DFT results

Calculations on the nearest metal to an H on metal at an O vacancy holding one H (charge -1; with two electrons trapped on metals) in amorphous indium gallium zinc oxide with an atomic ratio of In:Ga:Zn = 1:1:2 with r2SCAN ΔSCF (remark: not checked against measurements; a learned potential made the glass; most sites may ionize in a larger cell; most sites include a lasting rearrangement of the glass; most sites are probably less stable than at charge +1) yield a 1σ of the Zn 2p CLS (N = 7 sites with Zn as that atom) of 0.31 eV.
Calculations on the nearest metal to an H on metal at interstitial H (charge -1) in amorphous indium gallium zinc oxide with an atomic ratio of In:Ga:Zn = 1:3:2 with r2SCAN ΔSCF (remark: not checked against measurements; a learned potential made the glass; some sites aren't minima in HSE06; some sites include a lasting rearrangement of the glass; most sites probably have a lower form) yield a 1σ of the Zn 2p CLS (N = 10 sites with Zn as that atom) of 0.25 eV.
With LAK ΔSCF on r2SCAN geometries, we obtain for the nearest metal to an H on metal at interstitial H (charge -1) in a-InGaZnO$_4$ (low density, 5.24 g/cc) (remark: not checked against measurements; a learned potential made the glass; some sites aren't minima in HSE06; some sites include a lasting rearrangement of the glass; most sites probably have a lower form) a 1σ of the Zn 2p CLS (N = 12 sites with Zn as that atom) of 0.34 eV.
With HSE06 ΔSCF on r2SCAN geometries, we obtain for the nearest metal to an H on metal at interstitial H (charge -1) in a-GaZnO (Ga:Zn = 1:5) (remark: not checked against measurements; a learned potential made the glass; some sites include a lasting rearrangement of the glass; most sites probably have a lower form) a 1σ of the Zn 2p CLS (N = 7 sites with Zn as that atom) of 0.22 eV.
With HSE06 ΔSCF on r2SCAN geometries, we obtain for a random atom in amorphous indium gallium zinc oxide with an atomic ratio of In:Ga:Zn = 1:4:1 (defect-free) (remark: not checked against measurements; a learned potential made the glass) a site-to-site variation (1σ) in the Zn 2p core-level shift across 4 sites of 0.30 eV.
With r2SCAN ΔSCF, we obtain for a metal with a share of the trapped electrons at interstitial H (charge -1; with two electrons trapped on metals) in a-InZnO (In:Zn = 1:2) (remark: not checked against measurements; a learned potential made the glass; most sites may ionize in a larger cell; most sites are probably less stable than at charge +1) a 1σ of the Zn 2p CLS (N = 4 sites with Zn as that atom) of 0.26 eV.
With HSE06 ΔSCF on r2SCAN geometries, we obtain for the metal atom (of those within 4 Å) whose 1s level changes most at an O vacancy (charge +2) in a-InZnO (In:Zn = 1:1) (remark: not checked against measurements; a learned potential made the glass; some sites include a lasting rearrangement of the glass) a 1σ of the Zn 2p CLS (N = 9 sites with Zn as that atom) of 0.34 eV.
Calculations on the metal atom (of those within 4 Å) whose 1s level changes most at an O vacancy (charge +2) in a-GaZnO (Ga:Zn = 1:2) with HSE06 ΔSCF on r2SCAN geometries (remark: not checked against measurements; a learned potential made the glass; some sites include a lasting rearrangement of the glass) yield a 1σ of the Zn 2p CLS (N = 6 sites with Zn as that atom) of 0.30 eV.
With HSE06 ΔSCF on r2SCAN geometries, we obtain for a random atom in amorphous indium gallium zinc oxide with an atomic ratio of In:Ga:Zn = 4:1:1 (defect-free) (remark: not checked against measurements; a learned potential made the glass) a site-to-site variation (1σ) in the Zn 2p core-level shift across 8 sites of 0.24 eV, a mean Zn 2p core-level binding-energy shift over the 5 sites bonded to 4 O (relative to the Zn mean in the defect-free film) of 0.02 eV and a mean Zn 2p core-level binding-energy shift over the 3 sites bonded to 5 O (relative to the Zn mean in the defect-free film) of -0.11 eV.
With HSE06 ΔSCF on r2SCAN geometries, we obtain for a random atom in amorphous In-Ga-Zn oxide (In:Ga:Zn = 3:1:1) (defect-free) (remark: not checked against measurements; a learned potential made the glass) a site-to-site variation (1σ) in the Zn 2p core-level shift across 8 sites of 0.15 eV.
With LAK ΔSCF on r2SCAN geometries, we obtain for the metal atom (of those within 4 Å) whose 1s level changes most at interstitial H (charge +1) in amorphous In-Ga-Zn oxide (In:Ga:Zn = 4:2:3) (remark: not checked against measurements; a learned potential made the glass; some sites include a lasting rearrangement of the glass) a 1σ of the Zn 2p CLS (N = 11 sites with Zn as that atom) of 0.22 eV.
With HSE06 ΔSCF on r2SCAN geometries, we obtain for the metal atom (of those within 4 Å) whose 1s level changes most at interstitial H (charge +1) in amorphous In-Zn oxide (In:Zn = 1:5) (remark: not checked against measurements; a learned potential made the glass; most sites include a lasting rearrangement of the glass) a 1σ of the Zn 2p CLS (N = 7 sites with Zn as that atom) of 0.24 eV.
Calculations on the nearest metal to an H on metal at an O vacancy holding one H (charge -1; with two electrons trapped on metals) in amorphous indium gallium zinc oxide with an atomic ratio of In:Ga:Zn = 5:1:6 with LAK ΔSCF on r2SCAN geometries (remark: not checked against measurements; a learned potential made the glass; most sites may ionize in a larger cell; some sites include a lasting rearrangement of the glass; most sites are probably less stable than at charge +1) yield a 1σ of the Zn 2p CLS (N = 4 sites with Zn as that atom) of 0.16 eV.